amorphous InGaZnO4 generated with a cooling rate of 270 K/ps, O atom (bonded to 4 In at 2.07 to 2.41 Å), sample 7, generated by quenching, no defect introduced; HSE06 on r2SCAN geometries (remark: such values missed their lab check; a learned potential made the glass); oxygen-17 quadrupolar coupling C_Q: -3.29 MHz